Computed values

LAK gives monoclinic Br2Ga in C2/m (at 1.5 GPa) an effective mass of electrons of 0.38 m_0.
r2SCAN+D3(BJ) predicts that In3Al2AsSb4 in Imm2 has an effective mass of electrons of 0.06 m_0.
rSCAN predicts that rhombohedral BiInSe2 in R3m (+1.5% uniaxial strain along [1-100], other dimensions held) has an effective mass of electrons of 0.25 m_0.
LDA predicts that orthorhombic Sc2Se2Te in Immm (remark: doubtful: the gap is so narrow that the bands may be inverted) has an effective mass of electrons of 0.38 m_0.
LDA predicts that trigonal Al3Ga5Se7Te in P3m1 (-2.25% biaxial strain in the (0001) plane) (remark: doubtful: the gap is so narrow that the bands may be inverted) has an effective mass of electrons of 0.55 m_0.
PBEsol predicts that orthorhombic BaCaO6Ti2 in Amm2 (-3% biaxial strain in the (010) plane) (remark: doubtful: the result may have an error that comes from the set-up or the analysis) has an effective mass of electrons of 0.73 m_0.
r2SCAN gives tetragonal HgS4SnZn2 in I-42m (-3% biaxial strain in the (001) plane, other dimensions held) (remark: doubtful) an effective mass of electrons of 0.51 m_0.
HSE06+D3 predicts that C9H6FNO3Te in P-1 (remark: doubtful: two programs disagree under rVV10) has an effective mass of electrons of 3.10 m_0.
mTASK gives monoclinic C14H24Pb2 in C2/m (remark: doubtful) an effective mass of electrons of 4.57 m_0.
r2SCAN predicts that monoclinic BaS4Ti in C2/c (+2% biaxial strain in the (100) plane) (remark: doubtful) has an effective mass of electrons of 2.84 m_0.
PBEsol predicts that rhombohedral Al5AsGa2P6 in R3m (at 1 GPa) has an effective mass of electrons of 0.33 m_0.
Experiment gives OSr (Fm-3m) an electron mass of 0.77 m_e (polaron, Hall mobility). r2SCAN gives hexagonal OSr in P6_3/mmc an effective mass of electrons of 0.72 m_0.
rev-vdW-DF2 gives trigonal Br7Nb3Te in P3m1 (on the lattice of Nb3TeI7) an effective mass of electrons of 2.19 m_0.
PBEsol predicts that K2TiBr4I2 in C2/m (at 1.5 GPa) (remark: doubtful) has an effective mass of electrons of 1.28 m_0.
r2SCAN gives rhombohedral F6ReSr in R-3m (on the lattice of BaReF6) (remark: doubtful) an effective mass of electrons of 5.55 m_0.
r2SCAN+D3(BJ) predicts that triclinic C4H4TlI3N2 in P-1 (remark: doubtful) has an effective mass of electrons of 1.94 m_0.
PBEsol gives hexagonal IrRbS2 in P6_3/mmc an effective mass of electrons of 0.37 m_0.
mBJ predicts that monoclinic BaBi4O12Sr in C2/m (-1.6% biaxial strain in the (001) plane) has an effective mass of electrons of 0.64 m_0.
LDA gives hexagonal AlBBaF2O3 in P6_3/m an effective mass of electrons of 0.45 m_0.
PBEsol predicts that tetragonal CaO3Sn in P4/mbm has an effective mass of electrons of 0.28 m_0.
LDA gives SnO in Pca21 (+3% uniaxial strain along [100]) an effective mass of electrons of 0.45 m_0.
LDA gives Sc2Ge2O7 in C2/c (on the lattice of Al2Ge2O7) an effective mass of electrons of 0.56 m_0.
HSE06+D3(BJ) predicts that monoclinic C8H8BrNO2 in P2_1 has an effective mass of electrons of 3.90 m_0.
rVV10 gives triclinic C18H14O2Se2 in P-1 (-0.75% biaxial strain in the (010) plane) (remark: doubtful) an effective mass of electrons of 1.03 m_0.